compound	symmetry	functional	average volume per atom [A^3/atom]
Co3Ga2Zn	P4/mmm, No. 123	DFT-HSE06	11
ordered Mg0.4Cd0.1Hg0.5S0.2Se0.8	Pm, No. 6	DFT-r2SCAN	27